DFT results

| crystal | symmetry | system | functional | remark | result | experimental value |
|---|---|---|---|---|---|---|
| MgGeAs2 | I-42d | (110) surface, 10.6 Å film | HSE06 | - | ionisation energy 5.64 eV | - |
| Fe2CoNi | Imm2 | - | LDA | - | D(E) averaged from about 0.2 eV below to about 0.2 eV above E_F 1.229 states/eV per atom; average Fermi velocity 2.266 10⁵ m/s; spin polarization near E_F -12.79 %; largest single-site spin moment (m_max) 2.158 μ_B | - |
| ordered Sc0.625Al0.125In0.25N | P2 | - | PBE | doubtful: it includes the strain energy of another functional's geometry | formation energy from the elements -1.24 eV atom⁻¹ | - |
| ScAlN2 | P3m1 | (11-20) surface, 6.7 Å film | vdW-DF-C09 | - | computed smallest direct gap 2.356 eV | - |
| ordered Sn0.5Ge0.5Se | Pmn21 | I_Se (next to 3 Sn), substituted fraction x = 1/16 | rev-vdW-DF2 | - | unit-cell parameter a 4.023 Å; cell parameter along the b axis 11.55 Å; lattice parameter c 4.410 Å; ⟨d⟩ from the doped site to its 3 NNs 3.171 Å; change in cell volume per atom 0.775 % | - |
| OsS2 (100) surface | Pnnm | 4.5 Å thick | r²SCAN | - | surface energy 2.28 J m-2 | - |
| Y3TiO6 | P-62m | - | r2SCAN+rVV10 | - | D(E) averaged from about 0.4 eV below to about 0.4 eV above E_F 0.341 states/eV per atom; spin polarization near E_F 64.51 %; largest single-site spin moment (m_max) 0.649 μ_B | - |
| InTe | R3m | 2D sheet, 2-layer-thick film | HSE06@PBE | - | ionisation energy 5.29 eV | - |
| CeIr2P2 (100) surface | P4/nmm | 4.1 Å thick | PBEsol | - | average nearest-neighbor distance 2.408 Å; separation of the film's two opposite outermost atomic planes 2.592 Å; shortest interatomic distance 2.294 Å | - |
| Sc2SeTe2 | - | neutral Va_Se in a sheet, supercell size: 35 atoms | PBEsol | doubtful: the moment doesn't fit the electron count, so bands are partly filled on this k-mesh | net spin magnetic moment per cell 0.500 μ_B; largest single-site spin moment (m_max) 0.085 μ_B | - |
| CdCu2 (110) surface | I4/mmm | 8.7 Å thick | PBE | - | surface energy 0.96 J m-2 | - |
| Hf2ZrCN2 (10-10) surface | P-3m1 | 8.4 Å thick | r²SCAN | - | E_vac − E_F 3.87 eV | - |
| Cu3Zn | R-3m | - | MACE-MPA-0 (machine-learned potential) | - | formation energy from the elements -0.02 eV atom⁻¹ | Cu3Zn (phase not stated): formation enthalpy = -30.1 kJ/mol (298 K) |
| SnPbSi4Ge6 | Cm | (010) surface, 6.1 Å film | PBEsol | - | E_vac − E_F 4.77 eV | - |
| ordered Cd0.5Hg0.5S (11-20) surface | R3m | 4.1 Å thick | HSE06@PBE | - | computed smallest direct gap 2.489 eV | - |
| Ti4CN (100) surface | I-4m2 | 8.3 Å thick | PBEsol | - | average nearest-neighbor distance 2.034 Å; separation of the film's two opposite outermost atomic planes 6.473 Å; shortest interatomic distance 1.994 Å | - |